Computed values

Calculations on a random substitutional alloy of GaxFe1−xAs (x = 0.625) in F-43m, no. 216 with r²SCAN yield an average magnitude of the local Fe spin moment (atomic spheres) of 3.38 μ_B.